Calculated properties

Pb2SSnTe2 (space group #164), point defect N_{S}, 1 of 4 replaced / LDA / computed energy gap between occupied and unoccupied states: 0.000 eV
Sc2S3 (space group Fddd), Ni substituting for Sc (site 2 of 2), 1 in 16 / B1WC / computed energy gap between occupied and unoccupied states: 0.731 eV / total spin moment per cell: 1 μB / highest spin moment of any atom: 0.939 μB
WMo3SSe7 (space group Pm), neutral Mo vacancy (site 2 of 3), 24-atom cell / rVV10 / computed energy gap between occupied and unoccupied states: 0.121 eV
M'-gadolinium tantalate, point defect Re_{Ta}, 1 of 4 replaced / HSE / computed energy gap between occupied and unoccupied states: 2.215 eV / total spin moment per cell: 30 μB / highest spin moment of any atom: 6.952 μB
Pb2S3SeSn2 (space group #99) / HISS / computed energy gap between occupied and unoccupied states: 0.297 eV
CaTi2O4-type magnesium aluminum oxide, point defect Ti_{Al}, 1 of 12 replaced / r²SCAN+D3(BJ)-ATM / computed energy gap between occupied and unoccupied states: 1.231 eV
rhombohedral barium bismuthate (space group #148) / MS0 / computed energy gap between occupied and unoccupied states: 0.131 eV
Cd4SeTe3 (space group #7), point defect Bi_{Te} (site 2 of 3), 1 of 12 replaced / HSE / computed energy gap between occupied and unoccupied states: 0.000 eV
Br3INa (space group #2), point defect S_{Br} (3-fold site), 1 of 18 replaced / CAM-B3LYP / computed energy gap between occupied and unoccupied states: 4.277 eV / total spin moment per cell: 1 μB / highest spin moment of any atom: 0.460 μB
AgCa2IO6 (space group #146) / LC-ωPBE / computed energy gap between occupied and unoccupied states: 8.363 eV
Al5As6Ga3Sb2 (space group #8), point defect Si_{Sb} (next to 3 Al and 1 Ga), 1 of 6 replaced / HSE / computed energy gap between occupied and unoccupied states: 0.000 eV
HfZr2SnSe8 (space group P-3m1), Pb substituting for Sn, 1 in 4 / rMS-RPBEl / computed energy gap between occupied and unoccupied states: 0.017 eV